Calculated properties

crystal	case	method	remark	Ea from the adsorbed reactant [eV]	transition-state energy relative to the gas-phase reactant [eV]
dissociation of adsorbed SiF4 into adsorbed SiF3 and F on Si-precovered Mo(321) (16.2 Si atoms per nm²)	1.11 nm² of surface per periodic cell	r2SCAN+rVV10//rev-vdW-DF2	the same calculation in rev-vdW-DF2 missed its lab check on clean surfaces' barriers	1.17	0.88
the reaction Ru(MeCp)2* → Ru(cyclo[C(CH2)CHCHCHCH])(MeCp)* + H* on Ru(0001)	-	rev-vdW-DF2	this method missed its lab check	0.43	-0.86